With RPA@r2SCAN, we obtain for AlSBr [P3m1] a formation enthalpy of -1.4 eV per atom.

With rVV10, we obtain for LiCuHfBr6 [R3] (+0.75% shear strain between [1-100] and [0001]) (remark: without LO-TO splitting) a highest-frequency Γ mode without LO–TO splitting of 240 1/cm.